{"compound": "wurtzite BeO", "system": "interstitial Pd atom, in the lowest-lying minimum on its diffusion path", "method": "DFT-PBEsol", "remark": "not checked against measurements", "Ω_rel at q = 0 [Å3]": 22.5}
{"compound": "zinc-blende InP", "system": "W incorporated on the In sublattice, minimum-energy configuration at every charge state", "method": "DD-r2SCAN", "Ω_rel at q = 0 [Å3]": -9.7, "slope of the defect formation energy versus biaxial strain in the (001) plane (tensile positive) for charge state 0 [meV/%]": 39, "strain coefficient of the formation energy for uniaxial stress along [110], tension positive, charge state q = 0 [meV/%]": 19}
{"compound": "Co", "space_group": "P6₃/mmc", "system": "P at a vacancy trap site, ferromagnetic, P with 12 Co neighbors", "method": "RPBE", "remark": "rough, from a coarse k-mesh", "V_rel [Å3]": -1.9}
{"compound": "4H-SiC", "system": "Al incorporated on the Si sublattice next to N incorporated on the C sublattice, minimum-energy configuration at every charge state", "method": "DFT-r2SCAN", "remark": "not checked against measurements", "Ω_rel at q = 0 [Å3]": 0.5, "slope of the defect formation energy versus biaxial strain in the (001) plane (tensile positive) for charge state 0 [meV/%]": -22, "dE_f/dε for uniaxial stress ∥ [100] (ε > 0 in tension, q = 0, min. over orientations) [meV/%]": -11, "maximum ∂E_form/∂ε over orientations, uniaxial tension along [100] with lateral relaxation, charge state 0 [meV/%]": -6}
{"compound": "β-Ga₂O₃", "system": "Mg incorporated on the Ga sublattice next to Sn incorporated on the Ga sublattice, minimum-energy configuration at every charge state", "method": "HSEsol", "remark": "not checked against measurements", "relaxation volume ΔV_rel of the +1 charge state, Fermi energy at the valence band edge [Å3]": 9.7, "relaxation volume (charge state +1, electron reservoir at the CBM) [Å3]": 16.8}
{"compound": "α-Al₂O₃", "system": "Ca incorporated on the Al sublattice next to Mg incorporated on the Al sublattice, minimum-energy configuration at every charge state", "method": "DFT-HSE06", "remark": "not checked against measurements", "Ω_rel at q = 0 [Å3]": 18.2, "slope of the defect formation energy versus biaxial strain in the (001) plane (tensile positive) for charge state 0 [meV/%]": -482, "dE_f/dε for uniaxial stress ∥ [100] (ε > 0 in tension, q = 0, min. over orientations) [meV/%]": -228, "maximum ∂E_form/∂ε over orientations, uniaxial tension along [100] with lateral relaxation, charge state 0 [meV/%]": -120}
{"compound": "rock-salt MgO", "system": "interstitial S atom, in the lowest-lying minimum on its diffusion path", "method": "DFT-HSE06", "remark": "a rival form or path lies close; not checked against measurements", "Ω_rel at q = 0 [Å3]": 30.1}
{"compound": "zinc-blende GaSb", "system": "Sb on the Ga site, minimum-energy configuration at every charge state", "method": "DFT-r2SCAN", "remark": "not checked against measurements", "relaxation volume ΔV_rel of the +1 charge state, Fermi energy at the valence band edge [Å3]": 22.6, "relaxation volume (charge state +1, electron reservoir at the CBM) [Å3]": 45.2, "biaxial strain coefficient of the formation energy ((001) plane, tensile strain positive) in charge state +1, Fermi energy at the valence-band maximum [meV/%]": -87, "dE^f/dε under [110] uniaxial tension, charge state +1, EF = EV [meV/%]": -42}
{"compound": "cubic BAs", "space_group": "F4̄3m", "system": "Zn incorporated on the B sublattice, minimum-energy configuration at every charge state", "method": "DD-r2SCAN", "remark": "not checked against measurements", "relaxation volume ΔV_rel of the -1 charge state, Fermi energy at the valence band edge [Å3]": 14.2, "relaxation volume (charge state -1, electron reservoir at the CBM) [Å3]": 15.3, "biaxial strain coefficient of the formation energy ((001) plane, tensile strain positive) in charge state -1, Fermi energy at the valence-band maximum [meV/%]": -198, "dE^f/dε under [110] uniaxial tension, charge state -1, EF = EV [meV/%]": -97}
{"compound": "monoclinic ZrO₂", "space_group": "P2₁/c", "system": "Al incorporated on the Zr sublattice next to Ge incorporated on the Zr sublattice, minimum-energy configuration at every charge state", "method": "DFT-r2SCAN", "remark": "not checked against measurements", "relaxation volume ΔV_rel of the -1 charge state, Fermi energy at the valence band edge [Å3]": -3.3, "relaxation volume (charge state -1, electron reservoir at the CBM) [Å3]": -3.4, "biaxial strain coefficient of the formation energy ((001) plane, tensile strain positive) in charge state -1, Fermi energy at the valence-band maximum [meV/%]": 290, "dE^f/dε under [100] uniaxial tension, charge state -1, EF = EV [meV/%]": 0}
{"compound": "wurtzite GaN", "space_group": "P6₃mc", "system": "Cd incorporated on the Ga sublattice next to Mg incorporated on the Ga sublattice, minimum-energy configuration at every charge state", "method": "DFT-r2SCAN", "remark": "not checked against measurements", "relaxation volume ΔV_rel of the -1 charge state, Fermi energy at the valence band edge [Å3]": 11.2, "relaxation volume (charge state -1, electron reservoir at the CBM) [Å3]": 5.5, "biaxial strain coefficient of the formation energy ((001) plane, tensile strain positive) in charge state -1, Fermi energy at the valence-band maximum [meV/%]": -222, "dE^f/dε under [100] uniaxial tension, charge state -1, EF = EV [meV/%]": -75}
{"compound": "c-Si", "system": "substitutional Al impurity next to a substitutional Se impurity, minimum-energy configuration at every charge state", "method": "DFT-r2SCAN", "relaxation volume ΔV_rel of the +1 charge state, Fermi energy at the valence band edge [Å3]": 9.5, "relaxation volume (charge state +1, electron reservoir at the CBM) [Å3]": 6.7, "biaxial strain coefficient of the formation energy ((001) plane, tensile strain positive) in charge state +1, Fermi energy at the valence-band maximum [meV/%]": -73, "rate of change of the formation energy with uniaxial-stress tensile strain along [110], q = +1, Fermi energy at the valence band edge, lowest value over orientations [meV/%]": -39, "maximum strain derivative of the defect formation energy over orientations, uniaxial tension along [110], charge state +1, Fermi level at the VBM [meV/%]": -29}
{"compound": "α-quartz SiO₂", "space_group": "P3₂21", "system": "As incorporated on the Si sublattice next to a missing Si atom, minimum-energy configuration at every charge state", "method": "DD-r2SCAN", "remark": "depends on the cell's size; not checked against measurements", "Ω_rel at q = 0 [Å3]": -8.5}
{"compound": "2H-AlN", "system": "Be incorporated on the Al sublattice next to S incorporated on the N sublattice, minimum-energy configuration at every charge state", "method": "DD-r2SCAN", "remark": "not checked against measurements", "relaxation volume ΔV_rel of the +1 charge state, Fermi energy at the valence band edge [Å3]": 9.9, "relaxation volume (charge state +1, electron reservoir at the CBM) [Å3]": 16.9, "biaxial strain coefficient of the formation energy ((001) plane, tensile strain positive) in charge state +1, Fermi energy at the valence-band maximum [meV/%]": -100, "rate of change of the formation energy with uniaxial-stress tensile strain along [100], q = +1, Fermi energy at the valence band edge, lowest value over orientations [meV/%]": -47, "maximum strain derivative of the defect formation energy over orientations, uniaxial tension along [100], charge state +1, Fermi level at the VBM [meV/%]": -12}
{"compound": "B4 ZnO", "system": "Ga incorporated on the Zn sublattice next to N incorporated on the O sublattice, minimum-energy configuration at every charge state", "method": "DFT-HSE06", "remark": "not checked against measurements", "Ω_rel at q = 0 [Å3]": -0.4, "slope of the defect formation energy versus biaxial strain in the (001) plane (tensile positive) for charge state 0 [meV/%]": 6, "dE_f/dε for uniaxial stress ∥ [100] (ε > 0 in tension, q = 0, min. over orientations) [meV/%]": 1, "maximum ∂E_form/∂ε over orientations, uniaxial tension along [100] with lateral relaxation, charge state 0 [meV/%]": 3}
{"compound": "m-HfO₂", "system": "Sr incorporated on the Hf sublattice next to W incorporated on the Hf sublattice, minimum-energy configuration at every charge state", "method": "DFT-HSE06", "remark": "not checked against measurements", "relaxation volume ΔV_rel of the -1 charge state, Fermi energy at the valence band edge [Å3]": 7.9, "relaxation volume (charge state -1, electron reservoir at the CBM) [Å3]": 7.9}